crystal & symmetry & system & method & result & experiment \\
\hline
ordered CuTa$_{0.5}$Nb$_{0.5}$S$_3$ & Pmc2$_1$ & - & PBE & formation energy -0.76 eV/atom & - \\
TlCsBrF$_{2}$ & Imm2, orthorhombic & +2% uniaxial strain along [001] & MACE-MPA-0+D3(BJ) (machine-learned potential) & volume 28.1 Å³/atom & - \\
InAg$_{2}$Mg & Fm-3m, cubic & -4.5% uniaxial strain along [111] & PET-MAD-S 1.6 (machine-learned potential) & volume 18.3 Å³/atom & - \\
A-type yttrium(III) oxide & - & - & MS2 & calculated band gap 4.52 eV & Y2O3 (Ia-3): band gap = 5.6 eV (approximate value) \\
Zr3Si3N8 & R-3m & - & SevenNet-0 (machine-learned potential) & volume 11.1 Å³/atom & - \\
WO$_{3}$ (tungstic oxide) & P-42$_{1}$m, tetragonal & - & PBEsol & formation energy -2.21 eV/atom & WO3 (monoclinic, P21/c): formation enthalpy = -842.7 kJ/mol (298 K) \\
ZnSnO3 & P2/c & - & PBE & lattice constant a 7.973 Å; lattice constant b 5.298 Å; lattice constant c 5.537 Å; density 6.592 g/cm³; mean distance to the nearest neighbour 2.023 Å; β of the conventional cell 91.02 ° & - \\
PtCo$_{3}$Fe$_{2}$ & Cmmm, orthorhombic & -0.8% biaxial strain in the (100) plane & PBEsol & density of states within about 0.2 eV of the Fermi level 0.853 states/eV per atom; spin polarisation near the Fermi level -61.18 %; largest spin moment on one atom 2.703 μB; energy relative to the unstrained cell 2.267 meV/atom; mean in-plane stress, positive in tension -3.845 GPa & - \\